DFT results

compound & symmetry & functional & result \\
\hline
iron gallium germanide Fe$_6$GaGe & P-6m2, #187 & DFT-r2SCAN & volume 12.2 Å³/atom \\
BaMnTaN3 & Pnma & DFT-r2SCAN & calculated band gap 1.25 eV \\